DFT results

amorphous In-Ga-O with In:Ga = 2:1, Ga atom (bonded to 4 O; to 5 O without the defect; 3.17 Å from the defect) at an O vacancy (charge +2; the missing O was bonded to 3 In and 1 Ga; nearest metals Ga at 2.1 Å, In at 2.4 Å, In at 2.6 Å, Ga at 3.2 Å and In at 3.3 Å) by LAK on r2SCAN geometries (remark: such values missed their lab check; a learned potential made the glass) -> ⁷¹Ga NMR quadrupolar coupling parameter C_Q 31.1 MHz
pre-reaction complex of the gas-phase silylation NbF₅ + SiH₂Cl₂ → Nb(SiHCl₂)F₄ + HF, S = 0 by r2SCAN-D4//ωB97X-D3(BJ) (remark: not checked against measurements) -> enthalpy relative to the separated reactants at 298 K -23.1 kJ mol⁻¹
gas-phase reaction SiF3(NEtMe) → SiF2(NEtMe) + F by ωB97M-V//PBE0-D3(BJ) -> BDE_298 679.7 kJ mol⁻¹, ΔG_r at 298 K and 1 bar 636 kJ mol⁻¹, ΔG_r at 500 K and 1 bar 606 kJ mol⁻¹, ΔG_r at 700 K and 1 bar 576 kJ mol⁻¹
product adduct in the gas-phase ligand-exchange reaction of GaF₃ with Al(CH₃)₂Cl to give GaClF₂ and Al(CH₃)₂F, S = 0 by ωB97X-D3(BJ) -> relative entropy at 298 K and 1 bar (vs. separated reactants) -173.2 J/(mol K), F–Al distance for the extra bond between the two reactants 1.86 Å, Mayer bond order (MBO) of the additional F–Al bond linking the reactants 0.55, sum of Hirshfeld charges on the atoms of the first reactant -0.03 e